Calculated properties

r2SCAN+rVV10 run on hexagonal Sn3Cu4Sb [P6_3/mmc] finished: mean atomic volume = 18.5 Å^3/atom